Relaxed structures from a DFT study of ZrCl4 adsorbed on diamond(111), with one H on each top C atom

They can include metastable forms and reference structures, such as a clean host or a free molecule. Learned potentials proposed many of the starting structures, and made any amorphous part.

A slab (C96Cl4H32Zr), relaxed in r2SCAN+rVV10 with the first 48 atoms held:
133
Lattice="10.0616 0 0 -5.0308 8.7136 0 0 0 28" pbc="T T F"
H 1.258 0.726 5
H 3.773 0.726 5
H 6.288 0.726 5
H 8.804 0.726 5
H 0 2.905 5
H 2.515 2.905 5
H 5.031 2.905 5
H 7.546 2.905 5
H -1.258 5.083 5
H 1.258 5.083 5
H 3.773 5.083 5
H 6.288 5.083 5
H -2.515 7.261 5
H 0 7.261 5
H 2.515 7.261 5
H 5.031 7.261 5
C 1.258 0.726 6.101
C 3.773 0.726 6.101
C 6.288 0.726 6.101
C 8.804 0.726 6.101
C 0 2.905 6.101
C 2.515 2.905 6.101
C 5.031 2.905 6.101
C 7.546 2.905 6.101
C -1.258 5.083 6.101
C 1.258 5.083 6.101
C 3.773 5.083 6.101
C 6.288 5.083 6.101
C -2.515 7.261 6.101
C 0 7.261 6.101
C 2.515 7.261 6.101
C 5.031 7.261 6.101
C 0 0 6.615
C 2.515 0 6.615
C 5.031 0 6.615
C 7.546 0 6.615
C -1.258 2.178 6.615
C 1.258 2.178 6.615
C 3.773 2.178 6.615
C 6.288 2.178 6.615
C -2.515 4.357 6.615
C 0 4.357 6.615
C 2.515 4.357 6.615
C 5.031 4.357 6.615
C -3.773 6.535 6.615
C -1.258 6.535 6.615
C 1.258 6.535 6.615
C 3.773 6.535 6.615
C 0 0 8.155
C 2.515 0 8.156
C 5.031 0 8.155
C 7.546 0 8.156
C -1.258 2.178 8.155
C 1.258 2.178 8.155
C 3.773 2.178 8.155
C 6.288 2.178 8.155
C -2.515 4.357 8.155
C 0 4.357 8.156
C 2.515 4.357 8.155
C 5.031 4.357 8.156
C -3.773 6.535 8.155
C -1.258 6.535 8.155
C 1.258 6.535 8.156
C 3.773 6.535 8.155
C 0 1.452 8.667
C 2.515 1.452 8.668
C 5.03 1.452 8.668
C 7.546 1.452 8.668
C -1.258 3.631 8.668
C 1.258 3.631 8.668
C 3.773 3.631 8.668
C 6.289 3.631 8.668
C -2.515 5.809 8.668
C 0 5.809 8.668
C 2.515 5.809 8.668
C 5.031 5.809 8.668
C -3.773 7.987 8.668
C -1.258 7.987 8.668
C 1.258 7.987 8.668
C 3.773 7.987 8.668
C 0 1.452 10.214
C 2.515 1.452 10.216
C 5.03 1.452 10.214
C 7.546 1.452 10.216
C -1.257 3.631 10.216
C 1.258 3.631 10.215
C 3.773 3.631 10.215
C 6.288 3.631 10.216
C -2.515 5.809 10.214
C 0 5.809 10.215
C 2.515 5.809 10.216
C 5.031 5.809 10.215
C -3.773 7.987 10.216
C -1.258 7.987 10.216
C 1.257 7.987 10.215
C 3.773 7.987 10.215
C 1.258 0.726 10.703
C 3.773 0.726 10.703
C 6.288 0.726 10.702
C 8.805 0.726 10.702
C 0 2.904 10.702
C 2.515 2.905 10.703
C 5.03 2.904 10.702
C 7.546 2.905 10.7
C -1.258 5.083 10.702
C 1.257 5.083 10.703
C 3.773 5.083 10.703
C 6.289 5.084 10.702
C -2.516 7.261 10.703
C 0 7.261 10.703
C 2.515 7.262 10.703
C 5.031 7.261 10.703
H 1.256 0.727 11.807
H 3.775 0.727 11.807
H 6.285 0.726 11.805
H 8.807 0.726 11.805
H 0.002 2.902 11.805
H 2.515 2.905 11.808
H 5.029 2.902 11.805
H 7.546 2.905 11.808
H -1.259 5.086 11.805
H 1.256 5.082 11.808
H 3.774 5.082 11.808
H 6.289 5.086 11.805
H -2.516 7.26 11.807
H 0 7.261 11.808
H 2.515 7.263 11.808
H 5.03 7.261 11.808
Cl 7.547 0.699 14.519
Cl -0.607 4.015 14.518
Cl 5.631 4.008 14.515
Zr 7.544 2.907 15.249
Cl 7.541 2.91 17.57

A slab (C96Cl4H32Zr), relaxed in r2SCAN+rVV10 with the first 48 atoms held:
133
Lattice="10.0616 0 0 -5.0308 8.7136 0 0 0 28" pbc="T T F"
H 1.258 0.726 5
H 3.773 0.726 5
H 6.288 0.726 5
H 8.804 0.726 5
H 0 2.905 5
H 2.515 2.905 5
H 5.031 2.905 5
H 7.546 2.905 5
H -1.258 5.083 5
H 1.258 5.083 5
H 3.773 5.083 5
H 6.288 5.083 5
H -2.515 7.261 5
H 0 7.261 5
H 2.515 7.261 5
H 5.031 7.261 5
C 1.258 0.726 6.101
C 3.773 0.726 6.101
C 6.288 0.726 6.101
C 8.804 0.726 6.101
C 0 2.905 6.101
C 2.515 2.905 6.101
C 5.031 2.905 6.101
C 7.546 2.905 6.101
C -1.258 5.083 6.101
C 1.258 5.083 6.101
C 3.773 5.083 6.101
C 6.288 5.083 6.101
C -2.515 7.261 6.101
C 0 7.261 6.101
C 2.515 7.261 6.101
C 5.031 7.261 6.101
C 0 0 6.615
C 2.515 0 6.615
C 5.031 0 6.615
C 7.546 0 6.615
C -1.258 2.178 6.615
C 1.258 2.178 6.615
C 3.773 2.178 6.615
C 6.288 2.178 6.615
C -2.515 4.357 6.615
C 0 4.357 6.615
C 2.515 4.357 6.615
C 5.031 4.357 6.615
C -3.773 6.535 6.615
C -1.258 6.535 6.615
C 1.258 6.535 6.615
C 3.773 6.535 6.615
C 0 0 8.156
C 2.515 0 8.156
C 5.031 0 8.156
C 7.546 0 8.155
C -1.258 2.178 8.156
C 1.258 2.178 8.155
C 3.773 2.178 8.155
C 6.288 2.178 8.155
C -2.515 4.357 8.155
C 0 4.357 8.155
C 2.515 4.357 8.155
C 5.031 4.357 8.155
C -3.773 6.535 8.156
C -1.258 6.535 8.155
C 1.258 6.535 8.156
C 3.773 6.535 8.155
C 0 1.452 8.668
C 2.515 1.452 8.668
C 5.031 1.452 8.668
C 7.546 1.452 8.668
C -1.258 3.631 8.668
C 1.258 3.63 8.668
C 3.773 3.631 8.667
C 6.289 3.631 8.667
C -2.515 5.809 8.668
C 0 5.809 8.668
C 2.516 5.809 8.668
C 5.031 5.809 8.668
C -3.773 7.987 8.668
C -1.258 7.987 8.668
C 1.258 7.987 8.668
C 3.773 7.987 8.668
C 0 1.452 10.216
C 2.515 1.452 10.216
C 5.031 1.452 10.215
C 7.546 1.452 10.216
C -1.258 3.631 10.216
C 1.258 3.63 10.215
C 3.773 3.63 10.215
C 6.289 3.63 10.213
C -2.515 5.809 10.215
C 0 5.809 10.215
C 2.515 5.809 10.216
C 5.031 5.809 10.215
C -3.773 7.987 10.215
C -1.258 7.987 10.216
C 1.258 7.987 10.216
C 3.773 7.987 10.215
C 1.258 0.726 10.703
C 3.773 0.726 10.703
C 6.288 0.726 10.703
C 8.804 0.726 10.703
C 0 2.905 10.703
C 2.515 2.905 10.703
C 5.032 2.905 10.7
C 7.546 2.905 10.702
C -1.258 5.083 10.703
C 1.257 5.082 10.702
C 3.773 5.082 10.7
C 6.289 5.082 10.701
C -2.516 7.261 10.703
C 0 7.261 10.703
C 2.516 7.262 10.703
C 5.03 7.262 10.702
H 1.258 0.725 11.808
H 3.774 0.728 11.808
H 6.287 0.727 11.808
H 8.804 0.725 11.807
H 0.001 2.905 11.807
H 2.515 2.905 11.807
H 5.034 2.904 11.803
H 7.544 2.906 11.807
H -1.258 5.083 11.808
H 1.256 5.081 11.805
H 3.773 5.082 11.807
H 6.291 5.08 11.805
H -2.517 7.261 11.808
H 0.001 7.26 11.808
H 2.516 7.263 11.807
H 5.03 7.264 11.805
Cl 5.753 6.224 14.511
Cl 4.209 2.723 14.55
Cl 1.96 5.805 14.553
Zr 3.985 4.921 15.279
Cl 4.01 4.937 17.599

A slab (C96Cl4H32Zr), relaxed in r2SCAN+rVV10 with the first 48 atoms held:
133
Lattice="10.0616 0 0 -5.0308 8.7136 0 0 0 28" pbc="T T F"
H 1.258 0.726 5
H 3.773 0.726 5
H 6.288 0.726 5
H 8.804 0.726 5
H 0 2.905 5
H 2.515 2.905 5
H 5.031 2.905 5
H 7.546 2.905 5
H -1.258 5.083 5
H 1.258 5.083 5
H 3.773 5.083 5
H 6.288 5.083 5
H -2.515 7.261 5
H 0 7.261 5
H 2.515 7.261 5
H 5.031 7.261 5
C 1.258 0.726 6.101
C 3.773 0.726 6.101
C 6.288 0.726 6.101
C 8.804 0.726 6.101
C 0 2.905 6.101
C 2.515 2.905 6.101
C 5.031 2.905 6.101
C 7.546 2.905 6.101
C -1.258 5.083 6.101
C 1.258 5.083 6.101
C 3.773 5.083 6.101
C 6.288 5.083 6.101
C -2.515 7.261 6.101
C 0 7.261 6.101
C 2.515 7.261 6.101
C 5.031 7.261 6.101
C 0 0 6.615
C 2.515 0 6.615
C 5.031 0 6.615
C 7.546 0 6.615
C -1.258 2.178 6.615
C 1.258 2.178 6.615
C 3.773 2.178 6.615
C 6.288 2.178 6.615
C -2.515 4.357 6.615
C 0 4.357 6.615
C 2.515 4.357 6.615
C 5.031 4.357 6.615
C -3.773 6.535 6.615
C -1.258 6.535 6.615
C 1.258 6.535 6.615
C 3.773 6.535 6.615
C 0 0 8.156
C 2.515 0 8.155
C 5.031 0 8.155
C 7.546 0 8.156
C -1.258 2.178 8.156
C 1.258 2.178 8.155
C 3.773 2.178 8.155
C 6.288 2.178 8.155
C -2.515 4.357 8.155
C 0 4.357 8.155
C 2.515 4.357 8.155
C 5.031 4.357 8.155
C -3.773 6.535 8.155
C -1.258 6.535 8.155
C 1.258 6.535 8.155
C 3.773 6.535 8.155
C 0 1.452 8.668
C 2.515 1.452 8.668
C 5.031 1.452 8.668
C 7.546 1.452 8.668
C -1.258 3.63 8.668
C 1.258 3.63 8.667
C 3.773 3.631 8.668
C 6.288 3.63 8.668
C -2.515 5.809 8.667
C 0 5.809 8.667
C 2.516 5.809 8.668
C 5.031 5.809 8.668
C -3.773 7.987 8.668
C -1.258 7.987 8.667
C 1.258 7.987 8.668
C 3.773 7.987 8.668
C 0 1.452 10.216
C 2.515 1.452 10.215
C 5.031 1.452 10.215
C 7.546 1.452 10.216
C -1.258 3.63 10.215
C 1.258 3.63 10.214
C 3.773 3.631 10.216
C 6.288 3.631 10.215
C -2.516 5.809 10.214
C 0 5.809 10.214
C 2.516 5.809 10.215
C 5.031 5.809 10.215
C -3.773 7.987 10.215
C -1.258 7.987 10.215
C 1.258 7.987 10.215
C 3.773 7.987 10.216
C 1.258 0.726 10.703
C 3.773 0.726 10.702
C 6.288 0.726 10.703
C 8.804 0.726 10.703
C 0 2.905 10.703
C 2.515 2.904 10.703
C 5.031 2.904 10.703
C 7.546 2.905 10.703
C -1.257 5.083 10.7
C 1.258 5.082 10.701
C 3.773 5.083 10.703
C 6.288 5.083 10.702
C -2.516 7.261 10.701
C 0 7.261 10.701
C 2.515 7.261 10.703
C 5.031 7.261 10.703
H 1.259 0.725 11.807
H 3.774 0.727 11.806
H 6.288 0.725 11.808
H 8.804 0.726 11.808
H 0 2.906 11.807
H 2.515 2.905 11.807
H 5.031 2.905 11.807
H 7.546 2.905 11.807
H -1.256 5.081 11.804
H 1.258 5.08 11.803
H 3.772 5.083 11.807
H 6.288 5.083 11.806
H -2.518 7.26 11.805
H 0.001 7.263 11.806
H 2.515 7.26 11.807
H 5.032 7.261 11.807
Cl -2.413 4.57 14.537
Cl 1.111 6.04 14.532
Cl -1.918 8.358 14.539
Zr -1.073 6.321 15.279
Cl -1.062 6.313 17.6

A slab (C96Cl4H32Zr), relaxed in r2SCAN+rVV10 with the first 48 atoms held:
133
Lattice="10.0616 0 0 -5.0308 8.7136 0 0 0 28" pbc="T T F"
H 1.258 0.726 5
H 3.773 0.726 5
H 6.288 0.726 5
H 8.804 0.726 5
H 0 2.905 5
H 2.515 2.905 5
H 5.031 2.905 5
H 7.546 2.905 5
H -1.258 5.083 5
H 1.258 5.083 5
H 3.773 5.083 5
H 6.288 5.083 5
H -2.515 7.261 5
H 0 7.261 5
H 2.515 7.261 5
H 5.031 7.261 5
C 1.258 0.726 6.101
C 3.773 0.726 6.101
C 6.288 0.726 6.101
C 8.804 0.726 6.101
C 0 2.905 6.101
C 2.515 2.905 6.101
C 5.031 2.905 6.101
C 7.546 2.905 6.101
C -1.258 5.083 6.101
C 1.258 5.083 6.101
C 3.773 5.083 6.101
C 6.288 5.083 6.101
C -2.515 7.261 6.101
C 0 7.261 6.101
C 2.515 7.261 6.101
C 5.031 7.261 6.101
C 0 0 6.615
C 2.515 0 6.615
C 5.031 0 6.615
C 7.546 0 6.615
C -1.258 2.178 6.615
C 1.258 2.178 6.615
C 3.773 2.178 6.615
C 6.288 2.178 6.615
C -2.515 4.357 6.615
C 0 4.357 6.615
C 2.515 4.357 6.615
C 5.031 4.357 6.615
C -3.773 6.535 6.615
C -1.258 6.535 6.615
C 1.258 6.535 6.615
C 3.773 6.535 6.615
C 0 0 8.155
C 2.515 0 8.155
C 5.031 0 8.155
C 7.546 0 8.156
C -1.258 2.178 8.155
C 1.258 2.178 8.156
C 3.773 2.178 8.156
C 6.288 2.178 8.156
C -2.516 4.357 8.155
C 0 4.357 8.155
C 2.515 4.357 8.155
C 5.031 4.357 8.156
C -3.773 6.535 8.156
C -1.258 6.535 8.155
C 1.258 6.535 8.155
C 3.773 6.535 8.155
C 0 1.452 8.668
C 2.515 1.452 8.668
C 5.031 1.452 8.668
C 7.546 1.452 8.668
C -1.258 3.63 8.667
C 1.258 3.631 8.668
C 3.773 3.631 8.668
C 6.288 3.631 8.668
C -2.515 5.809 8.668
C 0 5.809 8.667
C 2.516 5.809 8.668
C 5.031 5.809 8.668
C -3.773 7.987 8.668
C -1.258 7.988 8.667
C 1.258 7.987 8.668
C 3.773 7.987 8.668
C 0 1.452 10.215
C 2.515 1.452 10.216
C 5.031 1.452 10.216
C 7.546 1.452 10.216
C -1.258 3.63 10.214
C 1.258 3.63 10.215
C 3.773 3.631 10.216
C 6.289 3.631 10.216
C -2.515 5.809 10.215
C 0 5.809 10.214
C 2.516 5.809 10.214
C 5.031 5.809 10.216
C -3.773 7.987 10.215
C -1.258 7.988 10.214
C 1.258 7.987 10.215
C 3.773 7.987 10.215
C 1.258 0.726 10.703
C 3.773 0.726 10.703
C 6.288 0.726 10.703
C 8.804 0.726 10.703
C -0.001 2.904 10.702
C 2.515 2.905 10.703
C 5.031 2.904 10.703
C 7.546 2.905 10.703
C -1.257 5.082 10.7
C 1.258 5.084 10.7
C 3.773 5.083 10.703
C 6.289 5.083 10.703
C -2.515 7.262 10.702
C -0.001 7.261 10.7
C 2.516 7.261 10.702
C 5.031 7.261 10.703
H 1.257 0.726 11.807
H 3.773 0.724 11.808
H 6.288 0.725 11.808
H 8.804 0.726 11.807
H -0.002 2.904 11.805
H 2.515 2.905 11.807
H 5.031 2.905 11.808
H 7.548 2.906 11.808
H -1.258 5.08 11.805
H 1.26 5.084 11.805
H 3.771 5.083 11.808
H 6.289 5.083 11.807
H -2.515 7.263 11.805
H -0.003 7.263 11.805
H 2.517 7.26 11.805
H 5.031 7.261 11.807
Cl 0.853 3.739 14.517
Cl -2.198 6.037 14.52
Cl 1.319 7.528 14.517
Zr -0.009 5.769 15.259
Cl -0.01 5.767 17.58
